First-principles data

Task: estimate the RPBE//rev-vdW-DF2 result for the reaction Ni(EtCp)2* → Ni(EtCp)* + (EtCp)* on Ni/Si-terminated NiSi(111) precovered with 2.6 N(CH3)2 per nm² (A = 1.54 nm²) (remark: a lower path may have been missed; only an estimate, as no saddle converged; the reactant is unbound in this method, so this means little).
Answer: reaction barrier measured from the adsorbed reactant 1.37 eV

Task: estimate the rev-vdW-DF2 result for adsorbed Mo(acac)3 → adsorbed Mo(CH3C(O)CC(CH3)O)(acac)2 + adsorbed H on Mo(110) pre-covered by H at 9.1 nm⁻² (1.75 nm² cell, acac: acetylacetonate) (remark: this method missed its lab check on clean surfaces' barriers).
Answer: reaction barrier measured from the adsorbed reactant 0.59 eV, saddle-point energy with respect to the gaseous reactant -4.89 eV and transition-state destabilisation relative to the clean surface, both energies referenced to the gas (positive = less stable) 1.30 eV

Q: What does rev-vdW-DF2 give for the reaction Ir(acac)3* → Ir(acac)2* + acac* on Ir(211) precovered with 5.5 NH per nm² (1.82 nm² cell, acac: acetylacetonate) (remark: this method missed its lab check on clean surfaces' barriers; the layer rearranges into a higher form than its reference, and a lower one may exist; the search may have missed a lower arrangement of the layer; DFT didn't follow the whole path)?
A: The reaction barrier measured from the adsorbed reactant is 1.97 eV and the saddle-point energy with respect to the gaseous reactant is 0.67 eV.

Q: What does r2SCAN+rVV10//rev-vdW-DF2 give for the reaction CH2CH* → CH2C* + H* on Al-terminated D023-ZrAl3(110) (remark: the same calculation in rev-vdW-DF2 missed its lab check)?
A: The reaction barrier measured from the adsorbed reactant is 0.90 eV.

Task: estimate the optB88-vdW//rev-vdW-DF2 result for the reaction Ti(CH3)2Cp2* → Ti(CH3)2(Cp)* + (Cp)* on Si-terminated TiSi(210) (axes b < c < a) (remark: the same calculation in rev-vdW-DF2 missed its lab check; DFT didn't follow the whole path; the saddle is mainly another motion than the bond's breaking).
Answer: reaction barrier measured from the adsorbed reactant 1.31 eV and saddle-point energy with respect to the gaseous reactant 0.13 eV

Task: estimate the r2SCAN+rVV10//rev-vdW-DF2 result for the reaction Ti(CH3)Cp2* → TiCp2* + CH3* on Si/Ti-terminated C54-TiSi2(131) (axes a < b < c) (remark: the same calculation in rev-vdW-DF2 missed its lab check; an adsorbate's ring lies on the surface, and has nearly left its metal).
Answer: reaction barrier measured from the adsorbed reactant 0.60 eV

Q: What does RPBE//rev-vdW-DF2 give for the reaction MoO2Br2* → MoOBr2* + O* on Si-terminated Mo3Si(110) precovered with 3.7 N(CH3)2 per nm² (A = 1.35 nm²) (remark: the layer rearranges into a higher form than its reference, and a lower one may exist; the search may have missed a lower arrangement of the layer; the reactant is unbound in this method, so this means little)?
A: The reaction barrier measured from the adsorbed reactant is 0.48 eV.

Task: estimate the RPBE//rev-vdW-DF2 result for the reaction Ru(C6H6)(chd)* → Ru(C6H6)* + chd* on Al-terminated RuAl(100) precovered with 4.3 C2H5 per nm² (1.61 nm² cell, chd: 1,3-cyclohexadiene) (remark: only an estimate, as no saddle converged; the reactant is unbound in this method, so this means little).
Answer: reaction barrier measured from the adsorbed reactant 6.95 eV